crystal; symmetry; system; method; ionization potential [eV]
ordered Cs0.5Rb0.5BiS2(100) slab; C2; slab thickness = 7.8 Å; HSE06; 4.6
Sr2Nb2O7 (strontium pyroniobate); C2/m; (110) surface, slab thickness = 11.2 Å; r2SCAN+D3(BJ); 6.4